Computed values

Crystal, Space group, Case, Theory, Remark, Result
clean InN(0001)-2×2 with In adatoms, -, "reaction Ga(CH3)3(g) → Ga(CH3)2* + CH3* (dissociative adsorption; Ga(CH3)2 goes to the In adatom and CH3 to the In rest atom) at an adatom and the nearest rest atom (bare In and bare In), 1.30 nm² cell", r2SCAN+rVV10, not checked against measurements, ΔE_rxn from the separated reactants to the product -1.26 eV
"rock salt-type ZnO:Li,Al (25% Li, 25% Al, relative to all cations)", -, "fully relaxed, single Zn24Li12Al12O48 SQS", r2SCAN+rVV10, not checked against measurements, cell parameter a 4.143 Å
hydrogen diffusing through bulk copper, -, -, r2SCAN, this method missed its lab check, E_mig (interstitial H) 0.36 eV
an interstitial O2 molecule in amorphous Ga-Zn oxide (Ga:Zn = 1:2), -, -, r2SCAN, a learned potential made the glass; not checked against measurements; it may sooner change its charge at most sites; a lower hop is often missed; one hop doesn't show how mobile it is; the sites that gave a value needn't be typical, "O2 migration barrier standard deviation (lowest single hop per site, over sites next to voids, defect charge 0) 0.54 eV"
"Er-doped, O-deficient tetragonal HfO2 (P42/nmc) with Er on 6.25% of cation sites and compensating vacancies on 1.56% of O sites", -, "epitaxial constraint: polar phase (001), biaxial strain 0%, orientation of lowest energy for this phase, 1 SQS, Hf30Er2O63", r2SCAN+rVV10, "the tetragonal cell is distorted, and is tetragonal only on average", half the trace of the in-plane stress tensor (tensile positive) 1.0 GPa
"initially bare TiN(100), then modified (N replaced by O: 2.8 per nm²)", -, "recoil ejection of TiO from the surface, kick along the outward normal to the group TiO as a whole with ligands that it shared with its neighbours, which has 3 Ti-N, 1 Ti-O and 4 O-Ti bonds to the surface and whose Ti lies 0.22 Å below the highest atom, 0.71 nm² cell at 0 K", r2SCAN molecular dynamics, not checked against measurements; the threshold for a recoil of one of its atoms alone could be quite different, minimum recoil energy for ejection 10.6 eV; recoil-threshold to frozen-atom-removal energy ratio 0.90
gas-phase reaction Zr(NMe2)3(O2CH) → Zr(NMe2)3 + O2CH, -, -, a collision-limit estimate on CCSD(T)//PBE0-D3(BJ), not checked against measurements; a large T1 diagnostic; the program warned about an electronic state, log10 of an upper bound on the high-pressure rate constant in s⁻¹ at 200 °C -42.6; log10 of an upper bound on the high-pressure rate constant in s⁻¹ at 300 °C -31.8; log10 of an upper bound on the high-pressure rate constant in s⁻¹ at 400 °C -24.2
TiC, Fm-3m, "Cl interstitial, most stable configuration, Cl on the site of a displaced C atom, 6 Ti and 4 C neighboring Cl, host C left off lattice positions, relative to Cl2 gas", r2SCAN, "not checked against measurements; the lowest interstitial has a host atom off its site, which may take a high barrier to reach", energy of solution ΔE_sol (ZPE not included) 3.69 eV; E_sol (with ZPE) 3.74 eV
HfZrO4, Pc, "N on O's site next to Sc on Hf's site, polar orthorhombic phase, Hf and Zr in alternate (001) planes, charge 0, at a 3-fold site of O, C1 symmetry", PBEsol at r2SCAN's lattice, -, length of the defect's N-O bond 1.494 Å
substitutional La on the W site in amorphous Ta40W35Si25, -, averaged over sites, PBEsol on r2SCAN geometries, not checked against measurements; a learned potential made the glass; only 2 sites gave a value, "ΔE_sub, reference: bulk La, bulk W 2.53 eV"
amorphous In-Ga-Zn oxide (In:Ga:Zn = 4:1:1), -, "O atom (bonded to 1 In, 1 Ga and 1 Zn; 3.70 Å from the defect) at an O vacancy (charge +2; the missing O was bonded to 2 In and 1 Zn; nearest metals Zn at 1.9 Å, In at 1.9 Å, In at 2.3 Å, In at 3.1 Å and In at 3.2 Å)", HSE06 on r2SCAN geometries, such values missed their lab check; a learned potential made the glass, nuclear quadrupole coupling constant C_Q of ¹⁷O -3.79 MHz
bilayer of GaSe-type Ga2SeTe (Te-Ga-Ga-Se from the bottom) on SnSe2 in AbC AccA stacking, -, "stacking listed bottom to top, anions in uppercase, layers strained to a common in-plane lattice constant", rev-vdW-DF2, "not checked against measurements; rough, as the gap is nearly or fully closed", absolute VBM position (referenced to the vacuum above) -5.438 eV; CB edge position vs. top vacuum level -5.438 eV
Si-I, -, "complex of a substitutional Au atom and a substitutional Ga atom, charge +1, spin 1/2, about Cs symmetry, nucleus: Si with 4 Si at 2.33 to 2.36 Å, 6.14 Å from the atom with the most spin, mean of 2 alike", HSE06, -, Voronoi spin population of the atom 0.029 electrons; spin-up minus spin-down s occupation in the atom's PAW sphere 0.001 electrons; p contribution to the site's PAW-sphere spin magnetisation 0.011 electrons; Nd↑ − Nd↓ in the atom's PAW sphere 0.002 electrons
gaseous Ru(CO)2(tBu-dad), -, "name: dicarbonyl(1,4-di-tert-butyl-1,4-diazabutadiene)ruthenium", r2SCAN-D4//ωB97X-D3(BJ), "the singlet is spin-contaminated, so the true gap is probably about twice this; a ground state's spin is unsure", electronic energy of the singlet state with respect to the triplet state 0.01 eV
amorphous SiO2 with 4.1 F per nm², -, "etch step (*O)2SiF2 + HCl(g) → (*O)SiClF2 + *OH (HCl breaking the Si-O back bond; once the site has reacted with 1 HF), at the Si that starts bonded to F at 1.56, F at 1.57, O at 1.60 and O at 1.60 Å, whose 1.60 Å bond breaks, 1.45 nm² cell", transition-state theory on HSE06-D3(BJ)//r2SCAN+rVV10 with a CCSD(T) cluster correction, "r2SCAN+rVV10 missed its lab check on barriers; one patch of a glass that a learned potential made; one site of one small amorphous model; the surface is metastable, as it has a lower form", log10 of the elementary-step rate per free surface site in s⁻¹ from the gas at p = 1 Torr and T = 25 °C -21.0; log10 of the elementary-step rate per free surface site in s⁻¹ from the gas at p = 1 Torr and T = 250 °C -11.1; log10 of the elementary-step rate per free surface site in s⁻¹ from the gas at p = 1 Torr and T = 600 °C -5.7; log₁₀[k(25 °C)/s⁻¹] for reaction from the adsorbed complex -15.8; log₁₀[k(250 °C)/s⁻¹] for reaction from the adsorbed complex -4.4
product complex (PC) of the gas-phase protolysis reaction Ti(N(CH3)2)4 + H2O2 → Ti(N(CH3)2)3(OOH) + HN(CH3)2, -, multiplicity = 1, PW6B95-D3(BJ)//ωB97X-D3(BJ), not checked against measurements, 298 K enthalpy referenced to the isolated reactants -128.0 kJ mol⁻¹
bare (010)-oriented β-Ga2O3 surface, -, "surface Ga atom (bonded to 3 O, and to F of the adsorbate; 0.1 Å below the adsorbate-free surface's top heavy atom; one of 3 alike) beside intact adsorbed MoF6, 0.73 nm⁻² coverage", PBEsol ΔSCF on r2SCAN+rVV10 geometries, "its lab check passed, but had no case like this; the surface is metastable, as it has a lower form; partly dissociated, with a bond stretched by over 18%; its calibration, in a metal, may not carry over; at best metastable, as a reacted form is lower; a bond of the surface opens", binding energy Eb of the gallium 2p3/2 level with respect to the vacuum level of the surface without adsorbates (calibrated to one measured line) 1122.82 eV
a bilayer of BiTeBr (Te-Bi-Br from the bottom) on BiTeBr (Br-Bi-Te from the bottom) in AcB CbA stacking, -, "sites lettered from the bottom, anions in capitals", rev-vdW-DF2, not checked against measurements, ω_shear (rigid layers) 11.1 cm⁻¹; out-of-plane rigid-layer mode frequency 23.1 cm⁻¹
a-Ga-Zn-O (cation ratio Ga:Zn = 2:1), -, "Zn atom (bonded to 4 O; 2.40 Å from the defect) at interstitial H (charge +1; as a hydroxyl; nearest metals Zn at 2.4 Å, Ga at 2.4 Å, Ga at 2.6 Å, Zn at 2.6 Å and Ga at 2.8 Å)", LAK on r2SCAN geometries, such values missed their lab check; a learned potential made the glass; includes a lasting rearrangement of the glass, zinc-67 quadrupolar coupling C_Q 15.3 MHz
amorphous In-Ga-Zn oxide (In:Ga:Zn = 3:1:1), -, "In atom (bonded to 6 O; 3.65 Å from the defect) at an O vacancy holding one H (charge -1; as H on metal; the missing O was bonded to 2 In and 2 Zn; nearest metals Zn at 1.7 Å, Zn at 1.9 Å, In at 2.4 Å, Zn at 2.5 Å and Ga at 3.2 Å)", HSE06 on r2SCAN geometries, "such values missed their lab check, which had only other elements; a learned potential made the glass; it may ionize in a larger cell; metals trap two of the electrons, and in HSE06 such forms are almost never as stable as charge +1; includes a lasting rearrangement of the glass", C_Q(¹¹⁵In) -177 MHz
monoclinic ZrO2, P21/c, "interstitial C, net spin 1 μB at charge -3 and 0 μB at charge -4, in a metastable form at charge -3", r2SCAN, one charge is never the lowest (negative U); the same atoms are lower as another defect; the host also self-traps holes; such values missed their lab check, emission bandwidth at 0 K for hole capture by a center of charge -4 0.43 eV
the reaction Ni(CH2CHCH2)(Cp)* → Ni(CH2CHCH2)* + (Cp)* on Ni/Si-terminated NiSi(111) precovered with 3.5 CH3 per nm², -, 1.16 nm² cell, RPBE//rev-vdW-DF2, "the barrier may be far too high, as the path may not begin at the reactant's lowest pose; the layer rearranges into a higher form than its reference, and a lower one may exist; the clean surface was searched harder than the layer; the clean surface's value is doubtful; it binds differently on the clean surface", "change in transition-state energy from the clean surface, with both energies relative to the gas 1.81 eV"
H/Ge(110) at a coverage of one H on every top-layer Ge atom, -, "etch step Cl2(g) → Cl (on a further Ge) + Cl (on the site's own Ge), with the surface's Ge-Ge and Ge-Ge parted, and Ge-H formed (the first reaction of Cl2 near the Ge-Ge chain bond of (*Ge)(*GeH)2GeH), 1.36 nm² surface cell", HSE06-D3(BJ)//r2SCAN+rVV10, r2SCAN+rVV10 missed its lab check on barriers; a lower path may exist; another bond may react more easily, intrinsic activation barrier (referenced to the adsorbed reactants) 1.00 eV; energy of the transition state with respect to the infinitely separated reactants 0.80 eV; energy barrier for the reverse reaction 1.89 eV
Re, P63/mmc, "Sb diffusion via vacancies, substituting for Re, as a complex with a vacant Re site", r2SCAN, not checked against measurements, "diffusion barrier along [001] 2.06 eV; upper bound on the migration barrier for three-dimensional diffusion 2.09 eV; energy of the highest solute–vacancy exchange transition state above the lowest-energy solute–vacancy pair 1.02 eV; vacancy–solute binding energy, positive for attraction 0.62 eV"